DFT results

According to LAK on r2SCAN geometries, an O atom (bonded to 1 In and 2 Ga at 1.92 to 2.14 Å) in a-InGaZnO₄ (cooling rate 270 K/ps) (undefected host, quenched structure no. 2) (remark: such values missed their lab check; a learned potential made the glass; the sign means little, as η is near 1) has a ¹⁷O quadrupolar coupling constant C_Q of -3.26 MHz.
According to PBEsol ΔSCF on r2SCAN+rVV10 geometries, an F atom (bonded to Ta; F-Ta 1.84 Å) of intact adsorbed TaF5 on amorphous SiO₂ with a surface OH density of 4.1 nm⁻² (surface coverage 0.69 nm⁻²) (remark: its lab check passed, but had no case like this; one small patch, and a learned potential made the glass; the surface is metastable, as it has a lower form) has a F 1s BE (vs. E_vac of the adsorbate-free surface, one-point calibration to experiment) of 692.01 eV.